{"compound": "bare Rh(111)", "system": "MoO2Cl2 adsorbed on a full inhibitor layer of butanethiol (bound by BuSH → C4H9S* + ½ H2; 7.0 per nm²), less one molecule per cell,, 0.99 nm² cell", "method": "r2SCAN+rVV10", "remark": "r2SCAN+rVV10's magnetism here may be an artefact; the reference layer relaxed to a lower form", "shortest distance from the molecule's O to an inhibitor's H [Å]": 2.47, "height of the precursor's Mo above the undisturbed layer's top heavy atom [Å]": 1.8, "net Bader charge of the adsorbed molecule [e]": -0.33}
{"compound": "clean TiN (100) facet", "system": "Mo(CO)6 adsorbed on a full inhibitor layer of 1-hexyne (bound by BuCCH → C6H9* + ½ H2; 5.6 per nm²), A = 1.78 nm² per cell", "method": "r2SCAN+rVV10", "remark": "its electronic state is in doubt", "shortest distance from the molecule's O to an inhibitor's H [Å]": 2.73, "height of the precursor's Mo above the undisturbed layer's top heavy atom [Å]": 3.6, "net Bader charge of the adsorbed molecule [e]": -0.02}
{"compound": "clean Mo(110)", "system": "Mo(CO)6 adsorbed on a full inhibitor layer of butyltrihydroxysilane (bound by Si(nBu)(OH)3 → SiC4H11O3* + ½ H2; 5.2 per nm²), less one molecule per cell,, A = 1.54 nm² per cell", "method": "r2SCAN+rVV10", "remark": "the reference layer relaxed to a lower form", "shortest distance from the molecule's O to an inhibitor's H [Å]": 2.49, "height of the precursor's Mo above the undisturbed layer's top heavy atom [Å]": 1.9, "net Bader charge of the adsorbed molecule [e]": -0.06}
{"compound": "Si(100)-(2×1), with one OH and one H on each dimer, and every OH on the same side of the row", "system": "tricarbonyl(trimethylenemethane)ruthenium adsorbed on a full inhibitor layer of (dimethylamino)trimethylsilane (bound by SiMe3(NMe2) + H* → SiC3H9* + C2H7N; 3.4 per nm²), 1.18 nm² cell", "method": "r2SCAN+rVV10", "shortest distance from the molecule's O to an inhibitor's H [Å]": 2.54, "height of the precursor's Ru above the undisturbed layer's top heavy atom [Å]": 3.0}
{"compound": "amorphous Al2O3 with 7.2 OH per nm²", "system": "bis(acetylacetonato)dioxomolybdenum adsorbed on a full inhibitor layer of acetylacetone (enol) (bound by Hacac + OH* → C5H7O2* + H2O; 3.6 per nm²), 1.11 nm² cell", "method": "r2SCAN+rVV10", "remark": "crowded by its periodic images; one patch of a glass that a learned potential made; the slab has a lower form", "shortest distance from the molecule's O to an inhibitor's H [Å]": 2.34, "height of the precursor's Mo above the undisturbed layer's top heavy atom [Å]": 2.0, "net Bader charge of the adsorbed molecule [e]": -0.03}
{"compound": "clean Pt(111)", "system": "tricarbonyl(trimethylenemethane)ruthenium adsorbed on a full inhibitor layer of acetic acid (bound by AcOH → C2H3O2* + ½ H2; 7.2 per nm²), A = 1.67 nm² per cell", "method": "r2SCAN+rVV10", "shortest distance from the molecule's O to an inhibitor's H [Å]": 2.69, "height of the precursor's Ru above the undisturbed layer's top heavy atom [Å]": 4.1, "net Bader charge of the adsorbed molecule [e]": -0.02}
{"compound": "amorphous Si3N4, surface groups: 4.3 NH2/nm² + 4.3 NH/nm²", "system": "Mo(CO)6 adsorbed on a full inhibitor layer of octylphosphonic acid (bound by OctPO3H2 + NH2* → PC8H18O3* + NH3; 4.3 per nm²), A = 1.16 nm² per cell", "method": "r2SCAN+rVV10", "remark": "one patch of a glass that a learned potential made; the slab has a lower form", "shortest distance from the molecule's O to an inhibitor's H [Å]": 2.55, "height of the precursor's Mo above the undisturbed layer's top heavy atom [Å]": 1.3, "net Bader charge of the adsorbed molecule [e]": -0.03}
{"compound": "bare W(110)", "system": "tricarbonyl(cycloheptatriene)molybdenum adsorbed on a full inhibitor layer of aniline (bound by aniline → C6H6N* + ½ H2; 2.7 per nm²), 1.48 nm² cell", "method": "r2SCAN+rVV10", "shortest distance from the molecule's O to an inhibitor's H [Å]": 2.45, "height of the precursor's Mo above the undisturbed layer's top heavy atom [Å]": 1.5, "net Bader charge of the adsorbed molecule [e]": -0.09}
{"compound": "non-crystalline SiO2 with 4.1 surface OH groups per square nanometer", "system": "MoO2Cl2 adsorbed on a full inhibitor layer of (dimethylamino)dimethyl(octyl)silane (bound by SiMe2(nOct)(NMe2) + H* → SiC10H23* + C2H7N; 2.8 per nm²), A = 1.45 nm² per cell", "method": "r2SCAN+rVV10", "remark": "one patch of a glass that a learned potential made; the slab has a lower form", "shortest distance from the molecule's O to an inhibitor's H [Å]": 2.52, "height of the precursor's Mo above the undisturbed layer's top heavy atom [Å]": -3.8, "net Bader charge of the adsorbed molecule [e]": -0.02}
{"compound": "clean Cu(111)", "system": "RuO4 adsorbed on a full inhibitor layer of thiophene (bound by thiophene → C4H3S* + ½ H2; 4.7 per nm²), A = 1.48 nm² per cell", "method": "r2SCAN+rVV10", "remark": "it binds more strongly between the inhibitors; the adsorbed precursor is ionized, so this holds only at about one per cell", "shortest distance from the molecule's O to an inhibitor's H [Å]": 2.25, "height of the precursor's Ru above the undisturbed layer's top heavy atom [Å]": 2.5, "net Bader charge of the adsorbed molecule [e]": -0.57}